Computed values

At the r2SCAN meta-GGA level, a Zn atom (bonded to 4 O; 3.97 Å from the defect) at an O vacancy holding one H (charge -1; as H on metal; the missing O was bonded to 1 Ga and 3 Zn; nearest metals Zn at 1.5 Å, Ga at 1.7 Å, Zn at 2.0 Å, Zn at 2.3 Å and Ga at 3.4 Å) in amorphous In-Ga-Zn oxide (In:Ga:Zn = 1:3:6) (remark: such values missed their lab check; a learned potential made the glass; metals trap two of the electrons, and in HSE06 such forms are almost never as stable as charge +1) shows a zinc-67 quadrupolar coupling C_Q of 23.5 MHz and an electric field gradient asymmetry parameter of 0.77.

At the r2SCAN meta-GGA level, a Zn atom (bonded to 4 O at 1.92 to 2.08 Å) (the higher in coupling of 2 such) in amorphous Ga-Zn mixed oxide with a molar Ga-to-Zn ratio of 1:5 (melt-quench model no. 6, without defects) (remark: such values missed their lab check; a learned potential made the glass) shows a zinc-67 quadrupolar coupling C_Q of 22.8 MHz and an electric field gradient asymmetry parameter of 0.42.

According to r2SCAN meta-GGA, a Zn atom (with a share of the trapped electrons; neighbours O at 2.01, 2.04 and 2.08 Å; nearest metal Zn at 2.50 Å; 1.87 Å from the defect) at an O vacancy with one H 3.9 Å away (charge -1; as H on metal; the missing O was bonded to 4 Zn; the metals nearest to the vacant site are Zn at 1.6 Å, Zn at 1.8 Å, Zn at 1.9 Å, Zn at 2.1 Å and Zn at 2.9 Å) in amorphous Ga-Zn mixed oxide with a molar Ga-to-Zn ratio of 1:2 (remark: such values missed their lab check; a learned potential made the glass; it may ionize in a larger cell; metals trap two of the electrons, and in HSE06 such forms are almost never as stable as charge +1) has a zinc-67 quadrupolar coupling C_Q of -16.5 MHz and an electric field gradient asymmetry parameter of 0.87.

According to LAK on r2SCAN geometries, a Zn atom (neighbours O at 1.97, 2.00 and 2.08 Å; H at 1.66 Å; nearest metal Zn at 3.00 Å; 1.66 Å from the defect) at an O vacancy holding one H (charge -1; as H on metal; the missing O was bonded to 1 In, 1 Ga and 2 Zn; nearest metals Ga at 1.5 Å, Zn at 1.9 Å, In at 2.0 Å, Zn at 2.7 Å and Zn at 2.8 Å) in amorphous phase of In-Ga-Zn-O with 5:1:6 cation stoichiometry (remark: such values missed their lab check; a learned potential made the glass; it may ionize in a larger cell; metals trap two of the electrons, and in HSE06 such forms are almost never as stable as charge +1) has a zinc-67 quadrupolar coupling C_Q of 7.0 MHz and an electric field gradient asymmetry parameter of 0.14.

At the HSE06 on r2SCAN geometries level, a Zn atom (bonded to 4 O at 1.88 to 2.05 Å) in amorphous Ga-Zn mixed oxide with a molar Ga-to-Zn ratio of 1:1 (melt-quench model no. 3, without defects) (remark: such values missed their lab check; a learned potential made the glass) shows a zinc-67 quadrupolar coupling C_Q of 16.9 MHz.

At the LAK on r2SCAN geometries level, a Zn atom (bonded to 4 O; to 5 O without the defect; 2.86 Å from the defect) at interstitial H (charge -1; as H on metal; nearest metals Ga at 1.6 Å, In at 2.1 Å, Zn at 2.9 Å, Zn at 3.4 Å and Zn at 3.4 Å) in amorphous phase of In-Ga-Zn-O with 1:2:1 cation stoichiometry (remark: such values missed their lab check; a learned potential made the glass; usually not the lowest form at this charge; includes a lasting rearrangement of the glass) shows a zinc-67 quadrupolar coupling C_Q of -14.4 MHz.

At the r2SCAN meta-GGA level, a Zn atom (bonded to 4 O; 3.68 Å from the defect) at an O vacancy (charge 0; the missing O was bonded to 2 In and 2 Zn; nearest metals In at 1.8 Å, Zn at 1.8 Å, Zn at 2.5 Å, In at 2.7 Å and Zn at 3.1 Å) in amorphous In-Zn oxide (In:Zn = 1:2) (remark: such values missed their lab check; a learned potential made the glass) shows a zinc-67 quadrupolar coupling C_Q of 24.5 MHz and an electric field gradient asymmetry parameter of 0.35.

According to LAK on r2SCAN geometries, a Zn atom (neighbours O at 1.94, 1.98 and 2.14 Å; H at 1.62 Å; nearest metal Zn at 2.93 Å; 1.62 Å from the defect) at an O vacancy holding one H (charge -1; as H on metal; the missing O was bonded to 1 Ga and 2 Zn; nearest metals Ga at 1.6 Å, Zn at 1.7 Å, Zn at 2.3 Å, Zn at 3.1 Å and Zn at 3.2 Å) in amorphous phase of In-Ga-Zn-O with 1:1:4 cation stoichiometry (remark: such values missed their lab check; a learned potential made the glass; metals trap two of the electrons, and in HSE06 such forms are almost never as stable as charge +1) has a zinc-67 quadrupolar coupling C_Q of 21.0 MHz and an electric field gradient asymmetry parameter of 0.45.

According to r2SCAN meta-GGA, a Zn atom (bonded to 4 O and 1 H; to 5 O without the defect; 2.21 Å from the defect) at an O vacancy holding two H (charge 0; as two H on metals; the missing O was bonded to 2 In and 2 Zn; nearest metals Zn at 2.0 Å, In at 2.1 Å, Zn at 2.5 Å, In at 2.7 Å and In at 3.4 Å) in amorphous In-Zn mixed oxide with a molar In-to-Zn ratio of 1:1 (remark: such values missed their lab check; a learned potential made the glass; the structure isn't a minimum in HSE06) has a zinc-67 quadrupolar coupling C_Q of 20.9 MHz and an electric field gradient asymmetry parameter of 0.67.

At the r2SCAN meta-GGA level, a Zn atom (bonded to 4 O at 1.93 to 2.05 Å) in amorphous In-Zn oxide (In:Zn = 5:1) (defect-free, quenched sample 3) (remark: such values missed their lab check; a learned potential made the glass) shows a zinc-67 quadrupolar coupling C_Q of 21.2 MHz and an electric field gradient asymmetry parameter of 0.76.

At the LAK on r2SCAN geometries level, a Zn atom (bonded to 4 O; 2.58 Å from the defect) at interstitial H (charge -1; as a hydroxyl; nearest metals Zn at 2.5 Å, Zn at 2.6 Å, Zn at 2.6 Å, Ga at 2.7 Å and In at 2.7 Å) in amorphous phase of In-Ga-Zn-O with 2:1:3 cation stoichiometry (remark: such values missed their lab check; a learned potential made the glass; it may ionize in a larger cell; metals trap two of the electrons, and in HSE06 such forms are almost never as stable as charge +1) shows a zinc-67 quadrupolar coupling C_Q of 26.7 MHz.

According to LAK on r2SCAN geometries, a Zn atom (bonded to 4 O; 2.98 Å from the defect) at an O vacancy holding two H (charge +2; as one H on metal and a hydroxyl; the missing O was bonded to 1 In, 1 Ga and 2 Zn; nearest metals Zn at 2.0 Å, Zn at 2.0 Å, In at 2.2 Å, Ga at 2.4 Å and Zn at 3.4 Å) in amorphous In-Ga-Zn oxide (In:Ga:Zn = 1:1:2) (remark: such values missed their lab check; a learned potential made the glass) has a zinc-67 quadrupolar coupling C_Q of -18.0 MHz.

At the LAK on r2SCAN geometries level, a Zn atom (bonded to 4 O; 3.97 Å from the defect) at an O vacancy holding one H (charge +1; as H on metal; the missing O was bonded to 2 Ga and 1 Zn; nearest metals Ga at 1.7 Å, Zn at 2.0 Å, Ga at 2.5 Å, Zn at 2.9 Å and Ga at 3.1 Å) in amorphous Ga-Zn mixed oxide with a molar Ga-to-Zn ratio of 2:1 (remark: such values missed their lab check; a learned potential made the glass; includes a lasting rearrangement of the glass; the sign means little, as η is near 1) shows a zinc-67 quadrupolar coupling C_Q of -20.6 MHz.

According to r2SCAN meta-GGA, a Zn atom (neighbours O at 1.94, 1.97, 1.98 and 2.00 Å; nearest metal Ga at 3.00 Å; 2.6 Å from the defect) at interstitial H (charge +1; as a hydroxyl; nearest metals Ga at 2.5 Å, Ga at 2.5 Å, Zn at 2.6 Å, In at 2.7 Å and In at 2.7 Å) in amorphous In-Ga-Zn oxide (In:Ga:Zn = 2:1:2) (remark: such values missed their lab check; a learned potential made the glass; includes a lasting rearrangement of the glass) has a zinc-67 quadrupolar coupling C_Q of 23.9 MHz and an electric field gradient asymmetry parameter of 0.21.

At the r2SCAN meta-GGA level, a Zn atom (bonded to 4 O at 1.94 to 2.03 Å) in amorphous In-Zn mixed oxide with a molar In-to-Zn ratio of 1:5 (melt-quench model no. 3, without defects) (remark: such values missed their lab check; a learned potential made the glass) shows a zinc-67 quadrupolar coupling C_Q of 10.6 MHz and an electric field gradient asymmetry parameter of 0.68.

According to HSE06 on r2SCAN geometries, a Zn atom (neighbours O at 1.96, 2.00 and 2.03 Å; H at 1.64 Å; nearest metal Zn at 2.92 Å; 1.64 Å from the defect) at two interstitial H from a split H2 (charge 0; as one H on metal and a hydroxyl; the metals nearest to either H are Zn at 1.6 Å, Zn at 1.7 Å, In at 2.6 Å, Zn at 2.6 Å and In at 2.6 Å) in amorphous In-Zn mixed oxide with a molar In-to-Zn ratio of 2:1 (remark: such values missed their lab check; a learned potential made the glass) has a zinc-67 quadrupolar coupling C_Q of -16.4 MHz and an electric field gradient asymmetry parameter of 0.38.

According to LAK on r2SCAN geometries, a Zn atom (bonded to 4 O; 3.62 Å from the defect) at an O vacancy (charge 0; the missing O was bonded to 2 In and 2 Zn; nearest metals In at 1.5 Å, In at 2.0 Å, Zn at 2.5 Å, Zn at 2.9 Å and Zn at 3.0 Å) in amorphous In-Zn mixed oxide with a molar In-to-Zn ratio of 1:3 (remark: such values missed their lab check; a learned potential made the glass; includes a lasting rearrangement of the glass) has a zinc-67 quadrupolar coupling C_Q of -11.4 MHz.

At the r2SCAN meta-GGA level, a Zn atom (with a share of the trapped electrons; neighbours O at 1.90, 1.96 and 2.10 Å; nearest metal In at 2.61 Å; 3.37 Å from the defect) at interstitial H (charge -1; as a hydroxyl; nearest metals Ga at 2.2 Å, Ga at 2.7 Å, Ga at 2.7 Å, Ga at 2.8 Å and In at 3.0 Å) in amorphous phase of In-Ga-Zn-O with 1:4:1 cation stoichiometry (remark: such values missed their lab check; a learned potential made the glass; metals trap two of the electrons, and in HSE06 such forms are almost never as stable as charge +1; includes a lasting rearrangement of the glass) shows a zinc-67 quadrupolar coupling C_Q of 25.3 MHz and an electric field gradient asymmetry parameter of 0.18.

According to HSE06 on r2SCAN geometries, a Zn atom (bonded to 4 O; to 5 O without the defect; 2.21 Å from the defect) at an O vacancy (charge 0; the missing O was bonded to 1 In, 1 Ga and 2 Zn; nearest metals In at 1.7 Å, Zn at 1.9 Å, Zn at 2.2 Å, Ga at 2.6 Å and In at 3.6 Å) in amorphous In-Ga-Zn oxide (In:Ga:Zn = 3:2:1) (remark: such values missed their lab check; a learned potential made the glass; includes a lasting rearrangement of the glass) has a zinc-67 quadrupolar coupling C_Q of 13.2 MHz.

According to r2SCAN meta-GGA, a Zn atom (bonded to 4 O; 3.58 Å from the defect) at an O vacancy holding one H (charge -1; as H on metal; the missing O was bonded to 1 In, 1 Ga and 2 Zn; nearest metals Ga at 2.0 Å, Zn at 2.1 Å, Zn at 2.1 Å, In at 2.5 Å and Ga at 3.3 Å) in amorphous phase of In-Ga-Zn-O with 3:1:2 cation stoichiometry (remark: such values missed their lab check; a learned potential made the glass; it may ionize in a larger cell; metals trap two of the electrons, and in HSE06 such forms are almost never as stable as charge +1) has a zinc-67 quadrupolar coupling C_Q of -20.6 MHz and an electric field gradient asymmetry parameter of 0.36.

According to HSE06 on r2SCAN geometries, a Zn atom (bonded to 5 O at 2.01 to 2.13 Å) in amorphous Ga-Zn mixed oxide with a molar Ga-to-Zn ratio of 5:1 (melt-quench model no. 4, without defects) (remark: such values missed their lab check; a learned potential made the glass; the sign means little, as η is near 1) has a zinc-67 quadrupolar coupling C_Q of -9.2 MHz.